Computed values

ωB97M-V/SMD//B3LYP-D4 with no outer waters predicts that [MoCl6]- in aqueous media (six-coordinate octahedral, total spin 1/2) has a lowest Wiberg bond order from Mo to Cl of 0.75 and a highest Wiberg bond order from Mo to Cl of 0.81.